Computed values

WCl2⁺ formation from gas-phase WCl2Br (e⁻ + WCl2Br → WCl2⁺ + Br + 2e⁻) by r2SCAN-D4//ωB97X-D3(BJ) (remark: not checked against measurements) => thermodynamic energy threshold E_thr at 0 K 11.83 eV
non-crystalline Ta2O5 with 4.7 surface OH groups per square nanometer, full inhibitor layer of acetylacetone (enol) (bound by Hacac + OH* → C5H7O2* + H2O), 1.27 nm² slab cell, inhibitor loading 3.1 molecules/nm² by rev-vdW-DF2//r2SCAN+rVV10 (remark: r2SCAN+rVV10 missed its lab check on layers' densities and losses; one patch of a glass that a learned potential made; the slab has a lower form) => average reaction energy per molecule -0.30 eV, reaction energy of re-inserting the least stable molecule into the layer 0.11 eV